Computed values

When the (11$\bar{2}$0) facet of TlNiGaF$_{6}$ (thallium nickel gallium fluoride) in P312, no. 149 (film thickness 7.8 Å) is calculated with HISS, the total magnetic moment per atom is 0.22 Bohr magnetons per atom.

When the (10-10) surface of AgIn in P6/mmm (8.2 Å film) is calculated with DFT-PBEsol, the surface energy per unit area is 0.58 J/m^2.

We ran DFT-PBEsol on Rb$_{2}$Au$_{2}$SeTe in Amm2, no. 38 (remark: doubtful: the cells may differ in a second way, such as a distortion that only some of them made, so their differences needn't come from the stated change) and found that its calculated band-gap energy is 1.62 eV.

When cobalt phosphoselenide (CoPSe) in P2$_{1}$3, no. 198 is calculated with AK13, the calculated width of the largest electronic gap close to E$_{F}$ is 1.043 eV and the calculated highest occupied to lowest unoccupied eigenvalue gap is 1.043 eV.

We ran DFT-r2SCAN on the (1 0 0) facet of ErMn$_{2}$Ge$_{2}$ (erbium manganese germanide) in I4/mmm, no. 139 (film thickness 7.8 Å) (remark: doubtful: the cell isn't fully relaxed) and found that its electronic DOS in a window of about ±0.2 eV centered on the Fermi energy is 0.950 states/eV per atom, its spin polarization near the Fermi level is -46.02 % and its maximum spin magnetic moment on a single atom is 3.947 Bohr magnetons.

We ran DFT-r2SCAN on a two-dimensional (2D) nanosheet of Mg$_{2}$SeI$_{2}$ in P$\bar{3}$m1, no. 164 (2-layer-thick film) and found that its CBM depth below vacuum is 3.26 eV.

We ran DFT-r2SCAN on an In$_{Au}$ center (site 2 of 3) in BaAu$_{12}$ intermetallic in C2/m, no. 12 (1 out of 24) and found that its ΔE$_{sub}$ is -0.44 eV.

We ran DFT-PBEsol on Sc$_{5}$Ag$_{4}$In intermetallic in P4/mmm, no. 123 and found that its E$_{form}$ is -0.35 eV/atom.

We ran rVV10 on a two-dimensional (2D) nanosheet of ZnS$_{2}$C$_{2}$O$_{6}$F$_{6}$ in R$\bar{3}$, no. 148 (2-layer-thick film) and found that its CBM depth below vacuum is 2.42 eV.

We ran PET-OMat-S (machine-learned potential) on the (010) surface of ZnAl3 in C2/m (5.6 Å film) and found that its surface energy per unit area is 0.84 J/m^2.

When Ga substituting for Zn in Ca5ZnO6 in C2/m (1 in 4) is calculated with DFT-r2SCAN, the calculated width of the largest electronic gap close to E$_{F}$ is 2.595 eV and the calculated highest occupied to lowest unoccupied eigenvalue gap is 0.511 eV.

We ran DFT-r2SCAN on a neutral F$_{i}$ center in ZnNbF$_{6}$ (zinc niobium fluoride) in P312, no. 149 (24 atoms per supercell) and found that its electronic DOS in a window of about ±0.4 eV centered on the Fermi energy is 0.647 states/eV per atom.

We ran DFT-PBEsol on a neutral B interstitial in Ca3YAl8 in P3m1 (36-atom cell) and found that its electronic DOS in a window of about ±0.4 eV centered on the Fermi energy is 0.476 states/eV per atom.

We ran r2SCAN+D3(BJ) on Y$_{6}$Se$_{2}$S$_{3}$ in P$\bar{1}$, no. 2 and found that its electronic DOS in a window of about ±0.4 eV centered on the Fermi energy is 0.566 states/eV per atom.

When a Co$_{Cu}$ center in stannite-type Cu$_{2}$ZnGeTe$_{4}$ (1 out of 8) is calculated with PET-OMat-S (machine-learned potential), the ΔE$_{sub}$ is 0.72 eV.

We ran MACE-MPA-0+D3(BJ) (machine-learned potential) on a neutral V$_{S}$ center (site 1 of 7) in Hf$_{3}$ZrS$_{7}$Se in Pm, no. 6 (24-atom simulation cell, with respect to the elemental phases) and found that its defect formation energy is 3.80 eV.